tetragonal (P42/nmc) ZrO$_{2}$ co-doped with La on 6.25% and Y on 6.25% of the cation sites, with compensating vacancies on 3.12% of the O sites, stress-free, one quasi-random Zr28La2Y2O62 cell by HSE (remark: not checked against measurements) => theoretical electronic band gap (counting any defect levels) 5.56 eV
tetragonal (P42/nmc) ZrO$_{2}$ co-doped with Al on 12.5% and Ge on 6.25% of the cation sites, with compensating vacancies on 3.12% of the O sites, stress-free, one quasi-random Zr26Al4Ge2O62 cell by HSE (remark: not checked against measurements; the tetragonal cell is distorted, and is tetragonal only on average) => theoretical electronic band gap (counting any defect levels) 5.45 eV
polar orthorhombic Hf$_{0.5}$Zr$_{0.5}$O$_{2}$ (space group 29) with cation-site Y at 12.5% and compensating O vacancies on 3.12% of the O sublattice, (001) film at -2% biaxial strain, one quasi-random Hf14Zr14Y4O62 cell by r²SCAN (remark: not checked against measurements) => theoretical electronic band gap (counting any defect levels) 4.30 eV
Pca2₁ ZrO$_{2}$ with Ga on 6.25% and Nb on 6.25% of the cation sites, stress-free, one quasi-random Zr28Ga2Nb2O64 cell by HSE (remark: not checked against measurements) => theoretical electronic band gap (counting any defect levels) 4.84 eV
8-formula-unit perovskite CaTiO$_{3}$ cell containing 1 Ti in place of Ca and 1 vacant Ca site, lowest arrangement found, stress-free, space group Pmm2 by LDA (remark: not checked against measurements) => theoretical electronic band gap 2.28 eV
antipolar orthorhombic (Pbca) HfO2, clamped to the polar phase's (011) plane at -1% biaxial strain, in its own lowest orientation by GGA-PBEsol (remark: not checked against measurements) => theoretical electronic band gap 4.32 eV
polar orthorhombic HfO$_{2}$ (space group 29) with cation-site Ba at 3.12% and compensating O vacancies on 1.56% of the O sublattice, clamped to the polar phase's (111) plane at -2% biaxial strain, in its own lowest orientation, one quasi-random Hf31BaO63 cell by HSE06 on r2SCAN+rVV10 geometries (remark: not checked against measurements) => theoretical electronic band gap (counting any defect levels) 5.53 eV
lutetium and niobium co-doped tetragonal-phase ZrO$_{2}$ (P42/nmc), at 3.12% and 3.12% of cation sites, respectively, stress-free, one quasi-random Zr30LuNbO64 cell by HSE (remark: not checked against measurements) => theoretical electronic band gap (counting any defect levels) 5.10 eV
polar orthorhombic ZrO$_{2}$ (space group 29) with cation-site Mg at 3.12% and compensating O vacancies on 1.56% of the O sublattice, clamped to the polar phase's (111) plane at -1% biaxial strain, in its own lowest orientation, one quasi-random Zr31MgO63 cell by HSE06 on r2SCAN+rVV10 geometries (remark: not checked against measurements) => theoretical electronic band gap (counting any defect levels) 5.15 eV
wurtzite Al$_{0.67}$Sc$_{0.33}$N doped with 16.7% B on the cation sites, (0001) film at -2% biaxial strain, one quasi-random Al24Sc16B8N48 cell, lowest unconstrained path found for polarization reversal in 48 formula units by HSE06 on r2SCAN+rVV10 geometries => theoretical electronic band gap (at the transition state) 3.38 eV
polar orthorhombic (Pca21) Hf0.5Zr0.5O2 with Ti on 12.5% of the cation sites, stress-free, one quasi-random Hf14Zr14Ti4O64 cell by r2SCAN+rVV10 (remark: not checked against measurements) => theoretical electronic band gap (counting any defect levels) 3.33 eV
polar orthorhombic ZrO$_{2}$ (space group Pca2_1) with 6.25% of the cations replaced by Sc and 3.12% of the anions replaced by F, stress-free, one quasi-random Zr30Sc2O62F2 cell, lowest unconstrained path found for polarization reversal in 32 formula units by HSE06 on r2SCAN+rVV10 geometries => theoretical electronic band gap (at the transition state) 5.46 eV
5-layer stack of WSe2 in AbA BcB CaC AcA BaB stacking, sites lettered from the bottom, anions in capitals by HSE06 on r2SCAN+rVV10 geometries (remark: not checked against measurements) => theoretical electronic band gap 1.63 eV
tetragonal (P42/nmc) phase of ZrO$_{2}$ doped with Be on 3.12% of cation sites, with 1.56% of the O sites vacant for charge compensation, clamped to the polar phase's (001) plane at -2% biaxial strain, in its own lowest orientation, one quasi-random Zr31BeO63 cell by HSE06 on r2SCAN+rVV10 geometries (remark: not checked against measurements) => theoretical electronic band gap (counting any defect levels) 5.63 eV
zinc blende AlN with In on 8.33% of the cation sites, stress-free, one quasi-random Al44In4N48 cell by HSE06 on r2SCAN+rVV10 geometries (remark: this method missed its lab check) => theoretical electronic band gap (counting any defect levels) 4.30 eV
Zr-doped polar orthorhombic (Pca2_1) HfO$_{2}$ with Zr on 25% of cation sites, the dopants filling adjacent cation planes normal to the polar phase's c axis in turn, stress-free, Hf24Zr8O64 cell, lowest unconstrained path found for polarization reversal in 32 formula units by HSE06 on r2SCAN+rVV10 geometries => theoretical electronic band gap (at the transition state) 5.82 eV